formula, symmetry, functional, excess enthalpy over a mechanical mixture of I41/amd SnSi2 and I41/amd CSi2 [meV atom⁻¹]
SnCSi4, P2/c, DFT-PBEsol, 98.24